Formula  Symmetry  System  Theory  Result
Ba2SrTeO6  C2/m, No. 12  -  r2SCAN  magnetic moment 0.00 μB/atom
PbPtTe  P213, No. 198  -  r²SCAN+rVV10  density 12.05 g/cm³; energy above competing phases -26 meV/atom; cohesive energy 4.33 eV/atom; states at Fermi level 0.18 per eV per atom
LiSc2Mg8  C2/m  -  r2SCAN  volume 22.4 Å³/atom
(310)-oriented Co3Sn7 surface  Im-3m, No. 229  non-spin-polarized  r2SCAN  work function 4.32 eV